First-principles data

transition-state theory on r²SCAN+rVV10 (no better than guessing on published processes) run on bare Cu(111) vs. a-HfO2 (6.7 OH/nm²), initial uptake of HfI4 after the inhibitor bis(dimethylamino)dimethylsilane (100 Pa; a full layer wherever it stays), precursor at 10 Pa (remark: this method missed its lab check on sticking probabilities; first steps on ideal surfaces, not a film's selectivity; one patch of a glass that a learned potential made; this approach missed its lab check on selectivity; uptake on Cu(111) may be too high; uptake on HfO2 may be too high) finished: log10 of the uptake selectivity for Cu(111) over HfO2 (ratio of rates) at 150 °C = 0.0, log10 of the uptake selectivity for Cu(111) over HfO2 (ratio of rates) at 250 °C = 0.0, log10 of the uptake selectivity for Cu(111) over HfO2 (ratio of rates) at 350 °C = 0.0